DFT results

We ran HISS on N on O's site near the interface of amorphous Al2O3 on amorphous InGaZn4O7 (2.3 Å into the amorphous Al2O3 from interface 1, at a site bonded to 4 Al) (remark: one site in one model; a metastable level in HSE06; includes a wider rearrangement of the stack; not converged with the cell's size; its depth differs with its charge; the same calculation in HSE06 missed its lab check) and found that its thermodynamic transition level ε(+3/+2) relative to the valence band maximum of amorphous InGaZn₄O₇ is 2.78 eV and its thermodynamic transition level ε(+2/+1) relative to the valence band maximum of amorphous InGaZn₄O₇ is 2.15 eV.
When N substituting for O near the a-HfO₂/a-InGaZn₄O₇ interface (site with 2 Hf and 1 Zn neighbors in amorphous InGaZn₄O₇, 0.2 Å away from interface 2) is calculated with HISS (remark: one site in one model; a metastable level in HSE06; the glass itself may hold the carrier; includes a wider rearrangement of the stack; not converged with the cell's size; the same calculation in HSE06 missed its lab check), the thermodynamic transition level ε(+3/+2) relative to the valence band maximum of amorphous InGaZn₄O₇ is 3.36 eV.